{"compound": "α-cristobalite SiO2(101) with a single-silanol density of 4.9 nm⁻²", "system": "band of the bend of OH bonded to Si (mixed with the Si-O stretch of OH bonded to Si; motion of the slab's own bonds; 3 modes per cell) at the reacting site before the step O-H* + Hf(OMe)4 → O-Hf(OMe)3* + MeOH, 1.6 nm² per periodic cell", "method": "rev-vdW-DF2", "remark": "such values missed their lab check in r2SCAN+rVV10", "intensity-weighted average harmonic wavenumber [cm⁻¹]": 977}
{"compound": "hydroxylated wurtzite ZnO(0001), with 5.6 bridging OH per nm²", "system": "surface Zn atom (bonded to 3 O, and to N of the adsorbate; 1.1 Å below the adsorbate-free surface's top heavy atom) beside the adsorbed product of the step O-Sn(NMe2)3* + H2O → O-Sn(NMe2)2(OH)* + HNMe2 (earlier: Sn(NMe2)4 binds at O-H and loses NMe2 as HNMe2), coverage 0.92 per nm²", "method": "r²SCAN on r²SCAN+rVV10 geometries", "remark": "the slab has an unscreened polarization field; the product may have lower forms", "ground-state q_Bader(Zn) [e]": 1.24, "Zn Bader charge (core-hole state, incl. hole charge) [e]": 1.80}
{"compound": "Ti(CH3)Cl3 adsorbed on Al-terminated Al3Ti(110) precovered with 5.7 C2H5 per nm²", "system": "1.4 nm² cell", "method": "rev-vdW-DF2", "remark": "an adsorbed state may be short-lived", "work function shift upon adsorption [eV]": 0.24, "ω_max of the adsorbate (harmonic) [cm⁻¹]": 3014}
{"compound": "bond scission SiH2Cl2* → SiH2Cl* + Cl* on Ru/Si-terminated CsCl-structure RuSi(110) bearing 3.1 coadsorbed PF3 per nm²", "system": "slab cell with a surface area of 0.97 nm²", "method": "harmonic transition-state theory on r²SCAN+rVV10//rev-vdW-DF2", "remark": "the same calculation in rev-vdW-DF2 missed its lab check on clean surfaces' barriers; the barrier may be too high, as the path starts above the reactants' lowest state", "log10 of the site-normalized backward rate constant in s⁻¹ at unit coverages, 300 °C": 5.6, "log10 of the reactive uptake coefficient at 300 °C, excluding site blocking by the layer": -0.2}
{"compound": "the reaction HfNI2* → HfNI* + I* on Hf/N-terminated HfN(100)", "method": "harmonic transition-state theory on optB88-vdW//rev-vdW-DF2", "remark": "the same calculation in rev-vdW-DF2 missed its lab check on barriers", "log10 of the rate constant of the forward reaction in s⁻¹ at 200 °C": 5.7, "log10 of the rate constant of the forward reaction in s⁻¹ at 300 °C": 6.9, "log10 of the rate constant of the forward reaction in s⁻¹ at 400 °C": 7.8, "log10 of the site-normalized backward rate constant in s⁻¹ at unit coverages, 300 °C": 9.2}
{"compound": "zinc-blende SiGe", "space_group": "F-43m, no. 216", "system": "Mn atom occupying a Si lattice site (Mn(Si)), an ordered alloy, charge -2, spin 5/2, about Td symmetry, nucleus: Mn with 4 Ge at 2.46 Å, part of the defect and with the most spin", "method": "HSE06", "remark": "transition-metal guests' couplings missed their lab check; the orbital term is left out, and may be large", "lowest-magnitude ⁵⁵Mn principal HFCC A_ii [MHz]": -50.2, "⁵⁵Mn principal hyperfine coupling constant of intermediate magnitude [MHz]": -50.2, "⁵⁵Mn hyperfine matrix eigenvalue with the largest absolute value [MHz]": -50.2, "core-polarisation part of the ⁵⁵Mn Fermi contact term [MHz]": -216}
{"compound": "NbB2", "space_group": "P6/mmm", "system": "Mo migration by the vacancy mechanism, on Nb's site, paired with a vacancy of Nb", "method": "optB86b-vdW on r²SCAN geometries", "remark": "the same calculation in r2SCAN missed its lab check", "Q at fixed vacancy concentration [eV]": 5.50}
{"compound": "otherwise H-terminated 4H-SiC(0001)", "system": "reaction H(g) + SiH2Cl* → SiH2* + HCl(g) (abstraction by a radical) at a surface Si atom, adjacent Si-H group, surface supercell of 0.98 nm²", "method": "transition-state theory on ωB97M-V//r²SCAN+rVV10 with a CCSD(T) cluster correction", "remark": "r2SCAN+rVV10 missed its lab check on barriers", "log10 r (r in s⁻¹ per free site), from the gas phase at 1 Torr and 1100 °C": 3.2, "log10 r (r in s⁻¹ per free site), from the gas phase at 1 Torr and 1350 °C": 3.6, "log10 r (r in s⁻¹ per free site), from the gas phase at 1 Torr and 1600 °C": 3.9}
{"compound": "clean β-Ga2O3(010)", "system": "ordered monolayer of the thiol C6H6S (R-SH → RS* + H*, R = phenyl, H* on a surface anion), 2.91 molecules per square nanometre, with 2 in the computational cell", "method": "rev-vdW-DF2", "remark": "this kind of calculation missed its lab check; such changes were mostly too negative", "work function change upon coating (vacuum level shift, no band bending) [eV]": -1.08}
{"compound": "a single C adatom on W(211)", "method": "transition-state theory on RPBE with PBEsol's prefactor", "remark": "the same calculation in r2SCAN+rVV10 missed its lab check on barriers", "rate constant k_hop(25 °C) per path, easiest direction [s⁻¹]": 24, "rate constant k_hop(100 °C) per path, easiest direction [s⁻¹]": 4900, "rate constant k_hop(250 °C) per path, easiest direction [s⁻¹]": 2.1e+06, "rate constant k_hop(400 °C) per path, easiest direction [s⁻¹]": 5.8e+07}
{"compound": "amorphous In-Ga-Zn-O (In:Ga:Zn = 3:2:1)", "system": "In atom (bonded to 5 O; 3.73 Å from the defect) at an O vacancy holding one H (charge +1; as H on metal; the missing O was bonded to 1 In and 2 Ga; nearest metals Ga at 1.7 Å, Ga at 2.1 Å, In at 2.5 Å, Ga at 3.0 Å and Zn at 3.6 Å)", "method": "r²SCAN", "remark": "such values missed their lab check, which had only other elements; a learned potential made the glass; the sign means little, as η is near 1", "¹¹⁵In C_Q [MHz]": -153, "asymmetry parameter η of the electric field gradient tensor": 0.90}
{"compound": "GaP (F-43m) with Ge on 1.56% of the Ga sites (3.9×10²⁰ cm⁻³)", "system": "periodic array of neutral dopants, at the undoped r2SCAN lattice, no spin-orbit coupling", "method": "TASK on r²SCAN geometries", "remark": "not checked against measurements; its carriers are neither clearly free nor bound", "net magnetisation per impurity atom [μB]": 0.12, "magnetic moment of the germanium atom [μB]": 0.02, "magnetic moment on the ligands of Ge [μB]": 0.03}
{"compound": "TiSi2(001) (Strukturbericht C54, clean surface)", "system": "surface Si atom (bonded to 4 Ti and 3 Si, and to N of the adsorbate; 0.1 Å below the adsorbate-free surface's top heavy atom) beside intact adsorbed NH, adsorption density 0.64 nm⁻²", "method": "PBEsol ΔSCF on r²SCAN+rVV10 geometries", "remark": "its lab check passed, but had no case like this; the thin slab distorts; the surface is metastable, as it has a lower form", "E_B(Si 2p3/2) (E_F = 0, calibrated to one experimental line) [eV]": 99.96, "Si 2p3/2 CLS relative to the substrate component [eV]": 0.80}
{"compound": "chlorinated rutile TiO2(110), with 2.6 terminal Cl and 2.6 bridging Cl per nm²", "system": "surface Ti atom (bonded to 5 O and Cl; 2.7 Å below the adsorbate-free surface's top heavy atom) beside reacted F2 (split into 2 × F (on Ti)), adsorption density 0.87 nm⁻²", "method": "r²SCAN ΔSCF on r²SCAN+rVV10 geometries", "remark": "its lab check passed, but had no case like this; its calibration, in a metal, may not carry over; other products may be lower; less sure, as electrons probably drifted into a level that the hole pulls down; less sure for a transition metal in a compound", "Ti 2p3/2 core-level binding energy (CLBE, from the surface's pre-adsorption vacuum level, aligned to one measured peak) [eV]": 464.14}
{"compound": "NH2/NH3-terminated GaN(0001) (3:1, one ligand on every top Ga) after NH2-to-Cl exchange at 2.9 sites/nm²", "system": "1.05 nm² slab cell", "method": "rev-vdW-DF2//r²SCAN+rVV10", "remark": "the polar slab has an unscreened field", "change in the vacuum level from the unmodified surface, with potentials aligned deep in the slab [eV]": 0.68}
{"compound": "the reaction Ru(hfac)2(CO)2* → Ru(CF3C(O)CC(CF3)O)(hfac)(CO)2* + H* on Ru(0001) precovered with 12.6 Si per nm²", "system": "1.59 nm² cell, hfac: hexafluoroacetylacetonate", "method": "rev-vdW-DF2", "remark": "this method missed its lab check on clean surfaces' barriers; the layer has a lower arrangement that the search missed; the layer rearranges into a lower form than its reference; the search may have missed a lower arrangement of the layer; the clean surface was searched harder than the layer", "transition-state destabilisation relative to the clean surface, both energies referenced to the gas (positive = less stable) [eV]": 1.56}
{"compound": "the reaction Rh(C2H4)2(acac)* → Rh(C2H4)(acac)* + C2H4* on Rh(111) precovered with 11.4 Al per nm²", "system": "1.57 nm² cell, acac: acetylacetonate", "method": "harmonic transition-state theory on r²SCAN+rVV10//rev-vdW-DF2", "remark": "the same calculation in rev-vdW-DF2 missed its lab check on clean surfaces' barriers; the layer has a lower arrangement that the search missed; the barrier may be far too high, as the path may not begin at the reactant's lowest pose; the surface itself rearranges; the energy of spin polarization is rev-vdW-DF2's; the search may have missed a lower arrangement of the layer; the slab's lower magnetic state isn't used; may be too fast, as any rise to the separated fragments isn't counted", "reactive sticking coefficient at 300 °C (log10)": 0.0}
{"compound": "monoclinic HfO2", "system": "complex of a Ba atom occupying a Hf lattice site and a Sn atom occupying a Hf lattice site (Ba(Hf)–Sn(Hf)), global-minimum configuration found for each charge state", "method": "HSE06", "remark": "the supercell may bias an open shell's anisotropy; not checked against measurements", "(-1/-2) charge transition level above the VBM at -1.5% hydrostatic volume change [eV]": 1.768, "(-1/-2) charge transition level above the VBM at +1.5% hydrostatic volume change [eV]": 1.692, "defect level E(-1/-2) − E_v, (001) biaxial strain of +2% [eV]": 1.625, "ε(-1/-2) − E_VBM under [100] uniaxial stress at -1% strain [eV]": 1.807, "ε(-1/-2) − E_VBM under [100] uniaxial stress at +1% strain [eV]": 1.648}
{"compound": "pristine β-Si3N4(0001)", "system": "etch step CHF3(g) → CHF (on 1 N) + 2 F (each on 1 Si), with the surface's Si-N parted, and Si-N and Si-N formed (CHF3 breaking its C-F bond), A_cell = 1.50 nm²", "method": "RPBE//r²SCAN+rVV10", "remark": "not checked against measurements; the surface is metastable, as it has a lower form", "energy of the product state with respect to the non-interacting reactants [eV]": -4.60}
{"compound": "amorphous In-Zn oxide (In:Zn = 1:5)", "system": "Zn atom (bonded to 4 O at 1.98 to 2.07 Å), defect-free, quenched sample 5", "method": "r²SCAN with semicore states", "remark": "such values missed their lab check; a learned potential made the glass", "⁶⁷Zn quadrupole coupling constant (C_Q) [MHz]": 20.9}
{"compound": "amorphous In-Ga-Zn-O (In:Ga:Zn = 2:1:3)", "system": "O atom (of a hydroxyl; neighbours Zn at 2.06 Å (which has 4 O), Zn at 2.07 Å (4 O), In at 2.27 Å (5 O); H at 0.967 Å; 0.97 Å from the defect) at an O vacancy holding two H (charge +2; as one H on metal and a hydroxyl; the missing O was bonded to 3 In and 1 Zn; nearest metals In at 2.1 Å, In at 2.1 Å, Zn at 2.5 Å, In at 2.6 Å and Zn at 3.2 Å)", "method": "r²SCAN", "remark": "not checked against measurements; a learned potential made the glass; without the cell's charged background, about 0.2 eV higher per unit of positive charge; with the core hole its sign may differ", "initial-state ΔBE(O 1s) vs. the O mean in the defect-free film [eV]": 1.19, "initial-state O 1s core-level shift (CLS) from the same atom's binding energy in the pristine structure [eV]": 1.33}
{"compound": "cubic In2O3", "system": "complex of a Sn atom occupying an In lattice site and a Zn atom occupying an In lattice site (Sn(In)–Zn(In)), global-minimum configuration found for each charge state", "method": "DD-r²SCAN", "remark": "not checked against measurements", "P_min (q = 0), lowest principal value of the elastic dipole tensor P_ij (P > 0 for expansion) [eV]": -8.6, "intermediate principal elastic dipole component, charge 0 (sign convention: positive = expansive) [eV]": -6.7, "largest eigenvalue of the defect force-dipole tensor at charge 0 (positive when the defect expands the lattice) [eV]": -5.5}
{"compound": "amorphous In-Zn oxide (In:Zn = 1:3)", "system": "Zn atom (bonded to 4 O at 1.93 to 2.02 Å), defect-free, quenched sample 6", "method": "r²SCAN with semicore states", "remark": "such values missed their lab check; a learned potential made the glass", "⁶⁷Zn quadrupole coupling constant (C_Q) [MHz]": 13.8}
{"compound": "O vacancy near the interface of m-HfO2(001) on a-SiO2", "system": "distance from interface 1 into m-HfO2: 1.5 Å, site bonded to 3 hafnium atoms", "method": "HSE06", "remark": "one site in one model; a lower state of another sort isn't counted; this method missed its lab check", "CTL (+2/+1) relative to the m-HfO2 VBM [eV]": 3.39, "thermodynamic transition level (+2/+1) below the monoclinic HfO2 CBM [eV]": 2.29, "defect level (+2/+1) above E_V of a-SiO2 [eV]": 3.94, "conduction band minimum of amorphous SiO2 minus the (+2/+1) charge transition level [eV]": 3.54}